Within r²SCAN, a Zn atom (bonded to 4 O; 3.36 Å from the defect) at an O vacancy (charge 0; the missing O was bonded to 2 In and 1 Zn; nearest metals Zn at 1.2 Å, In at 1.9 Å, In at 2.1 Å, Zn at 3.2 Å and Zn at 3.4 Å) in indium zinc oxide (amorphous, 1 In per 3 Zn) (remark: not checked against measurements; a learned potential made the glass; with the core hole its sign may differ) is found to have a Zn 1s binding energy shift without final-state effects, relative to the Zn average in the defect-free film of -0.24 eV and a defect-induced initial-state shift in the Zn 1s binding energy of the same atom of 0.08 eV.
A Zn atom (bonded to 4 O; to 5 O without the defect; 2.30 Å from the defect) at an O vacancy holding two H (charge +2; as one H on metal and a hydroxyl; the missing O was bonded to 1 Ga and 3 Zn; nearest metals Ga at 1.7 Å, Zn at 2.1 Å, Zn at 2.1 Å, Zn at 2.3 Å and Zn at 3.4 Å) in amorphous Ga-Zn oxide (Ga:Zn = 1:5) was studied in r²SCAN (remark: not checked against measurements; a learned potential made the glass; without the cell's charged background, about 0.2 eV higher per unit of positive charge; with the core hole its sign may differ), where its Zn 1s binding energy shift without final-state effects, relative to the Zn average in the defect-free film equals 0.17 eV and its defect-induced initial-state shift in the Zn 1s binding energy of the same atom equals 0.34 eV.
A Zn atom (bonded to 5 O; 3.54 Å from the defect) at an O vacancy holding one H (charge -1; as H on metal; the missing O was bonded to 1 Ga and 2 Zn; nearest metals Zn at 1.3 Å, Zn at 2.0 Å, Ga at 2.7 Å, Ga at 3.2 Å and Ga at 3.4 Å) in gallium zinc oxide (amorphous, 1 Ga per 2 Zn) was studied in r²SCAN (remark: not checked against measurements; a learned potential made the glass; metals trap two of the electrons, and in HSE06 such forms are almost never as stable as charge +1; without the cell's charged background, about 0.2 eV higher per unit of positive charge; with the core hole its sign may differ), where its Zn 1s binding energy shift without final-state effects, relative to the Zn average in the defect-free film equals -0.13 eV and its defect-induced initial-state shift in the Zn 1s binding energy of the same atom equals 0.00 eV.
Within r²SCAN, a Zn atom (bonded to 5 O; 3.38 Å from the defect) at an O vacancy (charge 0; the missing O was bonded to 2 In and 2 Zn; nearest metals In at 1.5 Å, Zn at 2.0 Å, In at 2.5 Å, Zn at 2.5 Å and Zn at 3.3 Å) in indium zinc oxide (amorphous, 1 In per 5 Zn) (remark: not checked against measurements; a learned potential made the glass; includes a lasting rearrangement of the glass; with the core hole its sign may differ) is found to have a Zn 1s binding energy shift without final-state effects, relative to the Zn average in the defect-free film of -0.55 eV and a defect-induced initial-state shift in the Zn 1s binding energy of the same atom of -0.01 eV.